| Crystal | Symmetry | Case | Theory | Smallest direct gap between the first and second conduction bands near the band edge (HSE06, no spin-orbit coupling, up to 5 eV) [eV] |
|---|---|---|---|---|
| PbPoSn<sub>2</sub>Te<sub>2</sub> | I4/mmm | carriers: electrons | HSE06 | 0.43 |